DFT results

Compound	Case	Theory	Remark	Result
C-doped GaP (F-43m, 6.25% of P sites substituted, 1.5×10²¹ cm⁻³)	non-SOC calculation, ordered array of neutral impurities, host at its undoped r2SCAN lattice constants	TASK on r2SCAN geometries	not checked against measurements	doped-to-undoped band velocity ratio at the Fermi surface, corrected for supercell band folding 0.97; spectral weight of the unfolded band at the Fermi surface 98 %; site-projected band weight on C (Fermi surface) 4.0 %; site-projected band weight at the Fermi surface (replaced atom, before doping) 4.6 %
GaAlAs2 (P-4m2) with Be on 6.25% of the Al sites (6.8×10²⁰ cm⁻³)	ordered alloy, periodic array of neutral dopants, at the undoped r2SCAN lattice, no spin-orbit coupling	HSE06 on r2SCAN geometries	not checked against measurements	doped-to-undoped band velocity ratio at the Fermi surface, corrected for supercell band folding 1; spectral weight of the unfolded band at the Fermi surface 98 %; site-projected band weight on Be (Fermi surface) 0.9 %; site-projected band weight at the Fermi surface (replaced atom, before doping) 0.5 %